Computed values

## CdSnS2 [R3m]
PBE+D3(BJ) results
heat of formation: -0.39 eV per atom

## Ag3Cu3N2 [P-4m2], -0.75% strain applied along the [110] axis
PET-OMat-S (machine-learned potential) results
ΔE vs. the undeformed cell: 0.117 meV/atom
uniaxial stress (+ tensile, − compressive): -0.300 GPa

## K2NiF4-type Rb2MnF4
LDA results
cell volume per atom: 16.4 Å3/atom

## Ba2GeTe3 [P-3m1]
SevenNet-0 (machine-learned potential) results
min. optical phonon freq. at Γ (imag. as negative): -93.19 cm-1